Q: What does DFT (r2SCAN) give for an O atom (bonded to 1 In and 2 Ga; 2.38 Å from the defect) at an O vacancy (charge 0; the missing O was bonded to 2 In, 1 Ga and 1 Zn; nearest metals Zn at 1.4 Å, In at 1.8 Å, In at 2.3 Å, Ga at 2.7 Å and Ga at 3.8 Å) in a-In–Ga–Zn–O with cation ratio In:Ga:Zn = 2:3:1 (remark: such values missed their lab check; a learned potential made the glass)?
A: The ¹⁷O quadrupole coupling constant (C_Q) is 5.68 MHz and the electric field gradient asymmetry parameter is 0.58.

Q: What does LAK on r²SCAN geometries give for an O atom (bonded to 3 Zn; 3.54 Å from the defect) at an O vacancy holding one H (charge +1; as H on metal; the missing O was bonded to 1 Ga and 2 Zn; nearest metals Ga at 1.8 Å, Zn at 1.9 Å, Zn at 2.4 Å, Zn at 3.3 Å and Zn at 3.4 Å) in amorphous Ga-Zn oxide (Ga:Zn = 1:2) (remark: such values missed their lab check; a learned potential made the glass)?
A: The ¹⁷O quadrupole coupling constant (C_Q) is 4.15 MHz.

Task: estimate the r²SCAN with semicore states result for an O atom (bonded to 1 In and 2 Ga at 1.89 to 2.10 Å) in a-In–Ga–Zn–O with cation ratio In:Ga:Zn = 1:3:2 (defect-free, quenched sample 8) (remark: such values missed their lab check; a learned potential made the glass).
Answer: ¹⁷O quadrupole coupling constant (C_Q) 2.89 MHz

Task: estimate the DFT (r2SCAN) result for an O atom (bonded to 4 Zn; 2.38 Å from the defect) at an O vacancy (charge +2; the missing O was bonded to 1 Ga and 3 Zn; nearest metals Zn at 1.8 Å, Zn at 2.1 Å, Zn at 2.3 Å, Ga at 2.5 Å and Zn at 3.2 Å) in amorphous Ga-Zn-O with Ga:Zn = 1:5 (remark: such values missed their lab check; a learned potential made the glass).
Answer: ¹⁷O quadrupole coupling constant (C_Q) -1.56 MHz and electric field gradient asymmetry parameter 0.70

Task: estimate the DFT (r2SCAN) result for an O atom (bonded to 1 In and 2 Ga; 2.93 Å from the defect) at an O vacancy (charge 0; the missing O was bonded to 1 In, 2 Ga and 1 Zn; nearest metals Ga at 1.5 Å, Zn at 1.7 Å, Ga at 2.3 Å, In at 2.3 Å and Ga at 3.5 Å) in a-In–Ga–Zn–O with cation ratio In:Ga:Zn = 1:4:1 (remark: such values missed their lab check; a learned potential made the glass).
Answer: ¹⁷O quadrupole coupling constant (C_Q) 5.71 MHz and electric field gradient asymmetry parameter 0.55

Task: estimate the LAK on r²SCAN geometries result for an O atom (bonded to 3 Ga; 2.95 Å from the defect) at interstitial H (charge -1; as a hydroxyl; nearest metals Ga at 2.4 Å, Ga at 2.6 Å, In at 2.7 Å, Ga at 2.9 Å and In at 2.9 Å) in amorphous In-Ga oxide (In:Ga = 1:2) (remark: such values missed their lab check; a learned potential made the glass; metals trap two of the electrons, and in HSE06 such forms are almost never as stable as charge +1; includes a lasting rearrangement of the glass).
Answer: ¹⁷O quadrupole coupling constant (C_Q) 4.89 MHz

Q: What does HSE06 on r²SCAN geometries give for an O atom (bonded to 4 In; 2.97 Å from the defect) at an O vacancy holding one H (charge +1; as H on metal; the missing O was bonded to 4 In; nearest metals In at 2.0 Å, In at 2.3 Å, In at 2.4 Å, In at 2.5 Å and In at 3.3 Å) in amorphous In-Ga-O with In:Ga = 2:1 (remark: such values missed their lab check; a learned potential made the glass; includes a lasting rearrangement of the glass)?
A: The ¹⁷O quadrupole coupling constant (C_Q) is -3.57 MHz.

Q: What does LAK on r²SCAN geometries give for an O atom (bonded to 2 In and 1 Ga at 1.83 to 2.14 Å) in a-In–Ga–Zn–O with cation ratio In:Ga:Zn = 3:2:1 (defect-free, quenched sample 6) (remark: such values missed their lab check; a learned potential made the glass)?
A: The ¹⁷O quadrupole coupling constant (C_Q) is 4.47 MHz.

Q: What does DFT (r2SCAN) give for an O atom (neighbours Ga at 1.84 Å (which has 4 O), In at 2.12 Å (5 O), In at 2.16 Å (5 O); 3.27 Å from the defect) at an O vacancy with one H 3.4 Å away (charge -1; as H on metal; the missing O was bonded to 3 In and 1 Ga; the metals nearest to the vacant site are Ga at 1.5 Å, Zn at 1.9 Å, Ga at 2.2 Å, Zn at 3.2 Å and Ga at 3.3 Å) in amorphous InGaZnO4 (remark: such values missed their lab check; a learned potential made the glass; metals trap two of the electrons, and in HSE06 such forms are almost never as stable as charge +1)?
A: The ¹⁷O quadrupole coupling constant (C_Q) is 5.13 MHz and the electric field gradient asymmetry parameter is 0.32.

Q: What does HSE06 on r²SCAN geometries give for an O atom (bonded to 1 In and 3 Zn; 3.42 Å from the defect) at an O vacancy holding one H (charge +1; as H on metal; the missing O was bonded to 3 In; nearest metals In at 1.7 Å, In at 2.0 Å, In at 3.3 Å, Zn at 3.5 Å and In at 3.6 Å) in amorphous In-Zn-O with In:Zn = 2:1 (remark: such values missed their lab check; a learned potential made the glass; includes a lasting rearrangement of the glass)?
A: The ¹⁷O quadrupole coupling constant (C_Q) is -2.74 MHz.

Task: estimate the LAK on r²SCAN geometries result for an O atom (bonded to 1 In and 3 Zn; 2.68 Å from the defect) at an O vacancy holding two H (charge 0; as two H on metals; the missing O was bonded to 1 In, 1 Ga and 2 Zn; nearest metals Ga at 1.8 Å, Zn at 2.1 Å, In at 2.4 Å, Zn at 2.6 Å and Ga at 3.3 Å) in a-In–Ga–Zn–O with cation ratio In:Ga:Zn = 1:1:4 (remark: such values missed their lab check; a learned potential made the glass).
Answer: ¹⁷O quadrupole coupling constant (C_Q) -1.59 MHz

Task: estimate the DFT (r2SCAN) result for an O atom (bonded to 3 Ga; 3.68 Å from the defect) (the higher in coupling of 2 such) at an O vacancy holding two H (charge 0; as two H on metals; the missing O was bonded to 3 Ga; nearest metals Ga at 1.9 Å, Ga at 2.2 Å, Ga at 2.6 Å, Ga at 2.7 Å and Ga at 2.9 Å) in amorphous Ga2O3 (remark: such values missed their lab check; a learned potential made the glass).
Answer: ¹⁷O quadrupole coupling constant (C_Q) 7.05 MHz and electric field gradient asymmetry parameter 0.41

Q: What does LAK on r²SCAN geometries give for an O atom (bonded to 1 In, 1 Ga and 1 Zn at 1.82 to 2.09 Å) in a-In–Ga–Zn–O with cation ratio In:Ga:Zn = 1:2:1 (defect-free, quenched sample 6) (remark: such values missed their lab check; a learned potential made the glass)?
A: The ¹⁷O quadrupole coupling constant (C_Q) is 4.47 MHz.

Q: What does HSE06 on r²SCAN geometries give for an O atom (bonded to 3 Ga and 1 Zn; to 3 Ga without the defect; 3.78 Å from the defect) at interstitial H (charge -1; as a hydroxyl; nearest metals Ga at 2.4 Å, Ga at 2.6 Å, Ga at 2.7 Å, Zn at 3.0 Å and Ga at 3.2 Å) in amorphous Ga-Zn-O with Ga:Zn = 5:1 (remark: such values missed their lab check; a learned potential made the glass; metals trap two of the electrons)?
A: The ¹⁷O quadrupole coupling constant (C_Q) is 4.81 MHz.

Task: estimate the HSE06 on r²SCAN geometries result for an O atom (bonded to 4 In; 2.88 Å from the defect) at an O vacancy (charge 0; the missing O was bonded to 2 In and 1 Ga; nearest metals Ga at 1.6 Å, In at 1.8 Å, In at 2.5 Å, In at 3.3 Å and In at 3.5 Å) in a-In–Ga–Zn–O with cation ratio In:Ga:Zn = 4:1:1 (remark: such values missed their lab check; a learned potential made the glass).
Answer: ¹⁷O quadrupole coupling constant (C_Q) 1.66 MHz

Q: What does LAK on r²SCAN geometries give for an O atom (bonded to 1 In and 3 Zn; 3.25 Å from the defect) at interstitial H (charge +1; as a hydroxyl; nearest metals In at 2.4 Å, Zn at 2.5 Å, In at 2.6 Å, In at 2.7 Å and In at 3.0 Å) in a-In–Ga–Zn–O with cation ratio In:Ga:Zn = 5:1:6 (remark: such values missed their lab check; a learned potential made the glass)?
A: The ¹⁷O quadrupole coupling constant (C_Q) is 2.23 MHz.

Task: estimate the LAK on r²SCAN geometries result for an O atom (bonded to 3 In and 1 Ga at 2.04 to 2.29 Å) in amorphous In-Ga oxide (In:Ga = 3:1) (defect-free, quenched sample 7) (remark: such values missed their lab check; a learned potential made the glass).
Answer: ¹⁷O quadrupole coupling constant (C_Q) 3.43 MHz

Task: estimate the HSE06 on r²SCAN geometries result for an O atom (bonded to 1 In, 1 Ga and 2 Zn; 2.65 Å from the defect) at an O vacancy (charge +2; the missing O was bonded to 3 In; nearest metals In at 2.5 Å, In at 2.6 Å, In at 3.0 Å, Zn at 3.2 Å and Zn at 3.4 Å) in a-In–Ga–Zn–O with cation ratio In:Ga:Zn = 3:1:2 (remark: such values missed their lab check; a learned potential made the glass; the sign means little, as η is near 1).
Answer: ¹⁷O quadrupole coupling constant (C_Q) -4.01 MHz

Task: estimate the LAK on r²SCAN geometries result for an O atom (bonded to 4 Zn; 2.99 Å from the defect) at an O vacancy holding one H (charge +1; as H on metal; the missing O was bonded to 2 In and 2 Zn; nearest metals Zn at 2.0 Å, In at 2.1 Å, Zn at 2.1 Å, In at 2.5 Å and Zn at 2.9 Å) in amorphous In-Zn-O with In:Zn = 1:2 (remark: such values missed their lab check; a learned potential made the glass).
Answer: ¹⁷O quadrupole coupling constant (C_Q) 2.55 MHz

Task: estimate the LAK on r²SCAN geometries result for an O atom (bonded to 1 In and 3 Zn at 1.93 to 2.11 Å) in amorphous In-Zn-O with In:Zn = 1:5 (defect-free, quenched sample 6) (remark: such values missed their lab check; a learned potential made the glass).
Answer: ¹⁷O quadrupole coupling constant (C_Q) 2.21 MHz

Q: What does LAK on r²SCAN geometries give for an O atom (bonded to 4 Zn; 3.11 Å from the defect) at an O vacancy (charge 0; the missing O was bonded to 1 In, 1 Ga and 2 Zn; nearest metals Zn at 1.6 Å, Zn at 1.7 Å, In at 2.2 Å, Ga at 2.4 Å and Zn at 2.8 Å) in amorphous In-Ga-Zn oxide (In:Ga:Zn = 1:3:6) (remark: such values missed their lab check; a learned potential made the glass)?
A: The ¹⁷O quadrupole coupling constant (C_Q) is 2.83 MHz.

Q: What does LAK on r²SCAN geometries give for an O atom (bonded to 2 In and 2 Zn at 1.98 to 2.18 Å) in a-In–Ga–Zn–O with cation ratio In:Ga:Zn = 3:1:1 (defect-free, quenched sample 8) (remark: such values missed their lab check; a learned potential made the glass)?
A: The ¹⁷O quadrupole coupling constant (C_Q) is 1.64 MHz.

Task: estimate the r²SCAN with semicore states result for an O atom (bonded to 2 Ga and 1 Zn at 1.84 to 2.14 Å) in amorphous Ga-Zn oxide (Ga:Zn = 2:1) (defect-free, quenched sample 5) (remark: such values missed their lab check; a learned potential made the glass).
Answer: ¹⁷O quadrupole coupling constant (C_Q) 4.48 MHz

Q: What does DFT (r2SCAN) give for an O atom (bonded to 1 Ga and 3 Zn; 2.89 Å from the defect) at interstitial H (charge -1; as a hydroxyl; nearest metals Zn at 2.5 Å, Ga at 2.5 Å, Zn at 2.5 Å, Ga at 2.6 Å and Ga at 3.0 Å) in amorphous Ga-Zn-O with Ga:Zn = 1:1 (remark: such values missed their lab check; a learned potential made the glass; metals trap two of the electrons; includes a lasting rearrangement of the glass)?
A: The ¹⁷O quadrupole coupling constant (C_Q) is 4.62 MHz and the electric field gradient asymmetry parameter is 0.66.

Task: estimate the LAK on r²SCAN geometries result for an O atom (bonded to 4 In and 1 Zn at 2.14 to 2.51 Å) in amorphous In-Ga-Zn oxide (In:Ga:Zn = 5:1:3) (defect-free, quenched sample 6) (remark: such values missed their lab check; a learned potential made the glass).
Answer: ¹⁷O quadrupole coupling constant (C_Q) 3.04 MHz

Task: estimate the r²SCAN with semicore states result for an O atom (bonded to 2 In and 1 Ga at 1.83 to 2.17 Å) in amorphous In-Ga-O with In:Ga = 1:1 (defect-free, quenched sample 7) (remark: such values missed their lab check; a learned potential made the glass; the sign means little, as η is near 1).
Answer: ¹⁷O quadrupole coupling constant (C_Q) 4.43 MHz

Q: What does HSE06 on r²SCAN geometries give for an O atom (bonded to 1 In and 2 Ga; 3.27 Å from the defect) at interstitial H (charge -1; as a hydroxyl; nearest metals Ga at 2.4 Å, In at 2.5 Å, Ga at 2.7 Å, Zn at 2.7 Å and In at 2.7 Å) in a-In–Ga–Zn–O with cation ratio In:Ga:Zn = 2:1:1 (remark: such values missed their lab check; a learned potential made the glass; metals trap two of the electrons, and in HSE06 such forms are almost never as stable as charge +1; includes a lasting rearrangement of the glass)?
A: The ¹⁷O quadrupole coupling constant (C_Q) is 4.38 MHz.

Q: What does LAK on r²SCAN geometries give for an O atom (bonded to 1 Ga and 2 Zn; to 1 In, 1 Ga and 2 Zn without the defect; 3.07 Å from the defect) at two interstitial H from a split H2 (charge 0; as one H on metal and a hydroxyl; the metals nearest to either H are Zn at 1.7 Å, Zn at 1.8 Å, Zn at 2.2 Å, In at 2.6 Å and In at 2.8 Å) in a-In–Ga–Zn–O with cation ratio In:Ga:Zn = 2:1:3 (remark: such values missed their lab check; a learned potential made the glass)?
A: The ¹⁷O quadrupole coupling constant (C_Q) is 1.86 MHz.

Q: What does HSE06 on r²SCAN geometries give for an O atom (bonded to 3 In; 3.19 Å from the defect) at interstitial H (charge -1; as H on metal; nearest metals In at 1.9 Å, In at 2.0 Å, In at 2.9 Å, In at 3.1 Å and In at 3.3 Å) in amorphous In-Zn oxide (In:Zn = 5:1) (remark: such values missed their lab check; a learned potential made the glass; usually not the lowest form at this charge; includes a lasting rearrangement of the glass)?
A: The ¹⁷O quadrupole coupling constant (C_Q) is 5.44 MHz.